formula & symmetry & case & theory & theoretical smallest valence-to-conduction band gap at the same k-point [eV] \\
\hline
GaAlCs₂C₄O₁₂ & P1̄, No. 2 & uniaxial strain ∥ [100]: +2%, transverse dimensions constant & DFT-LDA & 3.954 \\